First-principles data

Q: What does r2SCAN meta-GGA give for Zr<sub>3</sub>NiSi<sub>2</sub> (Pnma, #62)?
A: The product of resistivity and electron mean free path along the least favourable axis is 41.4 ×10⁻¹⁶ Ω m².

Q: What does r2SCAN meta-GGA give for NiCu<sub>7</sub>Zn<sub>4</sub> (P-1, #2)?
A: The product of resistivity and electron mean free path along the least favourable axis is 9.08 ×10⁻¹⁶ Ω m².

Task: estimate the r2SCAN meta-GGA result for Sc<sub>3</sub>In<sub>2</sub>Ga (P4/mmm, #123).
Answer: product of resistivity and electron mean free path along the least favourable axis 27.3 ×10⁻¹⁶ Ω m²

Q: What does r2SCAN meta-GGA give for Ta<sub>3</sub>IrN (Cmcm, #63)?
A: The product of resistivity and electron mean free path along the least favourable axis is 17.5 ×10⁻¹⁶ Ω m².

Task: estimate the r2SCAN meta-GGA result for MgNi<sub>2</sub>In<sub>2</sub> (Pmmn, #59).
Answer: product of resistivity and electron mean free path along the least favourable axis 13.3 ×10⁻¹⁶ Ω m²

Q: What does r2SCAN meta-GGA give for Mn<sub>3</sub>Pd<sub>2</sub>Pt<sub>3</sub> (Cmmm, #65)?
A: The product of resistivity and electron mean free path along the least favourable axis is 15.6 ×10⁻¹⁶ Ω m² and the transport spin polarization P<sub>t</sub> is 21 %.

Q: What does r²SCAN+rVV10 give for Au<sub>4</sub>GeBi<sub>5</sub> (C2/m, #12)?
A: The product of resistivity and electron mean free path along the least favourable axis is 19.7 ×10⁻¹⁶ Ω m².

Task: estimate the r2SCAN meta-GGA result for Nb<sub>5</sub>In (Cmmm, #65).
Answer: product of resistivity and electron mean free path along the least favourable axis 15.1 ×10⁻¹⁶ Ω m²

Q: What does r2SCAN meta-GGA give for ZrNi3Ga2 (P63/mmc)?
A: The product of resistivity and electron mean free path along the least favourable axis is 32.0 ×10⁻¹⁶ Ω m².

Task: estimate the r2SCAN meta-GGA result for Y<sub>4</sub>AsS<sub>3</sub> (I4/mmm, #139).
Answer: product of resistivity and electron mean free path along the least favourable axis 15.3 ×10⁻¹⁶ Ω m²

Q: What does r²SCAN+rVV10 give for Y<sub>6</sub>IrTe<sub>2</sub> (P-62m, #189)?
A: The product of resistivity and electron mean free path along the least favourable axis is 56.2 ×10⁻¹⁶ Ω m² and the transport spin polarization P<sub>t</sub> is 13 %.

Q: What does r2SCAN meta-GGA give for Y5Pd2Au (I4/mcm)?
A: The product of resistivity and electron mean free path along the least favourable axis is 29.7 ×10⁻¹⁶ Ω m² and the transport spin polarization P<sub>t</sub> is -2 %.

Task: estimate the r²SCAN+rVV10 result for Sr<sub>4</sub>P (Fdd2, #43).
Answer: product of resistivity and electron mean free path along the least favourable axis 654 ×10⁻¹⁶ Ω m² and transport spin polarization P<sub>t</sub> -57 %

Task: estimate the r²SCAN+rVV10 result for La<sub>2</sub>In<sub>5</sub>Bi<sub>5</sub> (C2/m, #12).
Answer: product of resistivity and electron mean free path along the least favourable axis 55.6 ×10⁻¹⁶ Ω m²

Q: What does r2SCAN meta-GGA give for AgIn<sub>2</sub>Ga<sub>2</sub> (Ibam, #72)?
A: The product of resistivity and electron mean free path along the least favourable axis is 15.5 ×10⁻¹⁶ Ω m².

Task: estimate the r²SCAN+rVV10 result for Ba<sub>2</sub>Pd<sub>2</sub>Bi<sub>3</sub> (Cmcm, #63).
Answer: product of resistivity and electron mean free path along the least favourable axis 76.5 ×10⁻¹⁶ Ω m²